First-principles data

A neutral N interstitial defect in tetragonal RhPtNiAl3 in P4mm (24-atom host supercell, chemical potentials taken from the elemental phases) was studied in WC (remark: doubtful: it includes the strain energy of another functional's geometry), where its defect formation energy equals 0.56 eV.
Within MACE-MPA-0 (machine-learned potential), a neutral S monovacancy (site 1 of 4) in monoclinic KYGeS4 in P21 (28-atom host supercell, chemical potentials taken from the elemental phases) is found to have a defect formation energy of 1.88 eV.